DFT results

At the rev-vdW-DF2 level, the reaction H2* → 2 H* on Mo(321) precovered with 3.0 (CH3)3CN per nm² (1.67 nm² cell) (remark: this method missed its lab check on clean surfaces' barriers; the layer has a lower arrangement that the search missed; the layer rearranges into a higher form than its reference, and a lower one may exist; the search may have missed a lower arrangement of the layer; the clean surface's cell may differ in width) shows a TS energy shift, covered minus clean surface, gas-referenced of 0.22 eV.

According to r²SCAN+rVV10//rev-vdW-DF2, the transfer of one oxygen atom from HCHO* to the surface, leaving CH2*, on Ru(0001) initially covered with 1.9 Cp rings/nm² (1.59 nm² cell) (remark: the same calculation in rev-vdW-DF2 missed its lab check on clean surfaces' barriers; the clean surface's cell may differ in width) has a TS energy shift, covered minus clean surface, gas-referenced of 0.08 eV.

At the rev-vdW-DF2 level, the decomposition of HCHO* into CH2* and O* over Rh(111) with MeCp preadsorbed at 1.9 × 10¹⁴ cm⁻² (1.57 nm² cell) (remark: this method missed its lab check on clean surfaces' barriers; the clean surface's cell may differ in width) shows a TS energy shift, covered minus clean surface, gas-referenced of -0.01 eV.

At the optB88-vdW//rev-vdW-DF2 level, the reaction Ir(C2H4)2(Cp)* → Ir(C2H4)(Cp)* + C2H4* on Ir(111) precovered with 5.6 CO per nm² (1.61 nm² cell) (remark: the same calculation in rev-vdW-DF2 missed its lab check on clean surfaces' barriers; DFT didn't follow the whole path; the clean surface's value is doubtful; it binds differently on the clean surface) shows a TS energy shift, covered minus clean surface, gas-referenced of 0.25 eV.